Computed values

| Crystal | Space group | Method | Result |
|---|---|---|---|
| Zr2Sc2GeSi2Se | No. 63 | r2SCAN meta-GGA | calculated E_gap 0.00 eV |
| InAu2Sc | No. 123 | r2SCAN meta-GGA | formation energy from the elements -0.62 eV atom⁻¹ |